Simulation summary

compound & symmetry & method & result & expt. \\
\hline
pseudowollastonite-type BaGeO3 & C2/c & r2SCAN & calculated density 4.68 g/cm^3; signed distance to the hull of all other phases (positive above) -32 meV per atom; cohesive energy Ec 5.39 eV atom⁻¹ & BaGeO3 (hexagonal): density 4.73 g/cm³ \\
TcKO3 & Pm-3m & r2SCAN & ΔHf -1.80 eV atom⁻¹ & - \\